Calculated properties

Task: estimate the hybrid DFT (HSE06) result for GeSe (germanium(II) selenide) (Pnma).
Answer: calculated band gap 1.34 eV
As measured, GeSe (orthorhombic, Pnma) has a band gap of 1.16 eV.

Q: What does hybrid DFT (HSE06) give for SrPb2Cl6 (P31m)?
A: The calculated band gap is 4.06 eV.